Within DFT-r2SCAN, trigonal La3In2Sn (P-3m1) is found to have a Re(ε) at 633 nm of -7.8 and an absorptive part ε_2 of the complex permittivity for 633 nm light of 20.

rhombohedral CaPd4GaSn2 (R-3m) was studied in DFT-r2SCAN, where its Re(ε) at 633 nm equals -6.1 and its absorptive part ε_2 of the complex permittivity for 633 nm light equals 12.